Computed values

initial complex of TaH2Br3 with AlH3 on the gas-phase ligand-exchange pathway to TaH3Br2 + AlH2Br, S = 0
functional: ωB97X-D3(BJ)
d(Al–Br) for the bond formed by the reaction: 3.48 Å
Al-Br Mayer bond order (bond formed by the reaction): 0.00

gas-phase proton-transfer reaction AlF3 + HBr → AlBrF2 + HF
functional: ωB97X-D3(BJ)
Al-Br distance (new bond, first product): 2.21 Å
first-product Mayer bond order for the newly created Al–Br bond: 1.27
q_Al (Hirshfeld, product 1): 0.71 e
length of the new hydrogen–fluorine bond in the second reaction product: 0.93 Å
MBO of the newly formed H–F bond in product 2: 0.97